Computed values

N_O defect near the interface between amorphous Al2O3 and the amorphous InGa3Zn2O8 beneath it, within non-crystalline InGa3Zn2O8, 2.5 Å from interface no. 1; HISS (remark: one site in one model; a metastable level in HSE06; includes a wider rearrangement of the stack; the same calculation in HSE06 missed its lab check); (+1/0) charge transition level above the VBM of amorphous InGa3Zn2O8 2.39 eV
amorphous gallium-zinc oxide (1:2 Ga:Zn), Ga atom (bonded to 4 O; 3.60 Å from the defect) at an O vacancy with one H 2.4 Å away (charge -1; as H on metal; the missing O was bonded to 1 Ga and 3 Zn; the metals nearest to the vacant site are Zn at 1.6 Å, Ga at 1.8 Å, Zn at 2.0 Å, Zn at 2.5 Å and Zn at 3.5 Å); DFT-r2SCAN (remark: not checked against measurements; a learned potential made the glass; metals trap two of the electrons, and in HSE06 such forms are almost never as stable as charge +1; without the cell's charged background, about 0.2 eV higher per unit of positive charge; with the core hole its sign may differ); Ga 1s XPS binding energy shift (initial-state approximation) referenced to the mean of all Ga sites in the defect-free film 0.25 eV; initial-state chemical shift of the Ga 1s XPS binding energy from the same atom's defect-free value 0.02 eV
divanadium nitride (P-31m, trigonal), vacancy-mediated migration of Ti, V-site substitutional–vacancy pair, vacancy also on the V site; PBEsol on r2SCAN geometries (remark: not checked against measurements; a lower path may be missing; activation energies built on it missed their lab check); migration energy in the (001) plane 2.66 eV; upper bound on the 3D migration barrier 2.66 eV; highest saddle-point energy for solute jumps, relative to the most stable solute–vacancy pair 2.45 eV
(2×2)-O/Ru(0001) (0.25 ML, hcp hollow), surface Ru atom (bonded to H and 9 Ru, and to Si of the adsorbate; 1.2 Å below the adsorbate-free surface's top heavy atom) beside intact adsorbed SiH2(NEt2)2, surface concentration Γ = 0.57 nm⁻²; r2SCAN+rVV10 (remark: partly dissociated, with a bond stretched by over 18%; at best metastable, as a reacted form is lower; a bond of the surface opens); ruthenium–hydrogen bond length 1.67 angstrom; smallest bond length d(Ru–Ru) 2.59 angstrom; longest Ru–Ru bond length 2.76 angstrom; r(Ru_surf–Si_ads) 2.31 angstrom
the transition state for diffusion of H into the Mo(111) surface, the most weakly bound atom of an adsorbed layer of 9.7 H atoms/nm² (5 per cell), with the others left on the surface, between its most stable site up to 2.15 Å deep and that 2.15 to 4.3 Å deep; rev-vdW-DF2; lower frequency of the two H modes orthogonal to the reaction coordinate in a rigid host 1263 cm⁻¹; H local vibrational mode (LVM) frequency, higher of two normal to the migration path, host frozen 2055 cm⁻¹
clean GaAs(110), reaction Zn(C2H5)2(g) → ZnC2H5* + C2H5* (dissociative adsorption; ZnC2H5 goes to the As atom and C2H5 to the Ga atom) at two bonded surface atoms (bare Ga and bare As), 1.35 nm² cell; RPBE//r2SCAN+rVV10 (remark: not checked against measurements); energy of adsorption before reaction, with negative values for bound states 0.34 eV; overall reaction energy, from the separated reactants to the product -0.34 eV
gas-phase dissociative electron attachment e⁻ + Ti(SiMe3)(OMe)3 → Ti(OMe)3⁻ + SiMe3; PBE0-D3(BJ)//ωB97X-D3(BJ) (remark: not checked against measurements); 0 K thermochemical threshold energy 2.04 eV
layer of atomic F on stepped Ir(211), 9.6 F/nm²; BEEF-vdW on rescaled rev-vdW-DF2 geometries (remark: the same calculation in rev-vdW-DF2 missed its lab check on pure metals); average binding energy per F with μ_F = E(HF, g) − ½ E(H2, g), negative if exothermic 0.10 eV